DFT results

Task: estimate the BEEF-vdW result for Pb3Cd2S3Te2 (space group R3m).
Answer: hole effective mass (harmonic mean over directions) 0.502 m0

Q: What does LDA give for Zn2CdTe3 (space group Cmc2_1, No. 36)?
A: The hole effective mass (harmonic mean over directions) is 0.204 m0.

Q: What does r²SCAN give for Cs2HgPbS4 (space group C2) (remark: doubtful: two programs disagree under PBEsol)?
A: The hole effective mass (harmonic mean over directions) is 2.213 m0.

Q: What does r2SCAN+D4 give for Zn2SiO4 (space group Cmc2_1, No. 36)?
A: The hole effective mass (harmonic mean over directions) is 1.117 m0.

Q: What does LDA give for MgSnF6 (space group Fm-3m) (remark: doubtful)?
A: The hole effective mass (harmonic mean over directions) is 2.696 m0.

Q: What does SOGGA give for MgBe3Se4 (space group P-43m, No. 215)?
A: The hole effective mass (harmonic mean over directions) is 0.423 m0, the Hill-averaged shear modulus GH is 33.43 GPa, the isotropic Young's modulus in the Voigt–Reuss–Hill (VRH) scheme is 86.61 GPa, the frequency of the highest optical mode at Γ in the computed cell is 545.6 cm-1, the alloy formation enthalpy from the F-43m parent compounds MgSe and BeSe is 72.97 meV per atom and the polycrystalline Poisson's ratio ν (Hill average) is 0.295.

Task: estimate the r2SCAN+D4 result for CsCuClBr (space group Cmcm, No. 63).
Answer: hole effective mass (harmonic mean over directions) 3.117 m0

Task: estimate the r²SCAN result for CaMg3Sb2N6 (space group P1, No. 1) (remark: doubtful).
Answer: hole effective mass (harmonic mean over directions) 3.381 m0